Computed values

| compound | space group | functional | result |
|---|---|---|---|
| TaBeB | P6<sub>3</sub>/mmc, No. 194 | r²SCAN | crystal density 11.26 g cm⁻³; formation energy with respect to competing phases 18 meV atom⁻¹; cohesive energy of the solid 6.69 eV/atom; DOS at the Fermi level 0.08 per eV per atom |
| K3Na3Tb2Cl12 | Ia-3d | r2SCAN+rVV10 | volume 29.6 Å³/atom |
| O-bridged dimer H<sub>3</sub>C–Si–O–Si(NH)–OCH<sub>3</sub> (strain ε = −1%) | - | GGA-PBE | combined strain and steric hindrance energy 1.02 eV per dimer; ionisation energy I 3.45 eV |
| KGdO<sub>2</sub> | R-3m, No. 166 | PET-OMat, on slabs that it relaxed and DFT didn't | weighted surface energy of the Wulff shape (slabs relaxed by MLIP only) 0.48 J/m^2; area fraction of the dominant facet family in the Wulff shape (slabs relaxed by MLIP only) 91 %; equilibrium crystal shape (ECS) flatness with MLFF-only slab relaxation 1.07; elongation of the equilibrium crystal shape from slabs relaxed only with a machine-learning interatomic potential 1; sphericity of the equilibrium crystal shape (MLIP-only slab relaxation) 0.83 |
| Rh<sub>4</sub>P<sub>5</sub>Te<sub>3</sub> | R3, No. 146 | r²SCAN | formation energy per atom -0.55 eV/atom |
| Sr<sub>2</sub>Ir(111) | Fm-3m, No. 225 | GGA-PBE | surface energy γ 0.48 J/m^2 |
| ThRhBC(111) | P4/nmm, No. 129 | r²SCAN | surface energy γ 1.62 J/m^2 |
| MgMoZnB2 | P3m1 | r²SCAN | magnetization M 0.00 μB/atom |